DFT results

compound, symmetry, system, theory, remark, specific surface energy [J m-2]
Ba2GeBi2(010) surface, "C2/m, no. 12", 9.2 Å thick layer, r2SCAN+SOC, doubtful: it includes the strain energy of another functional's geometry, 0.49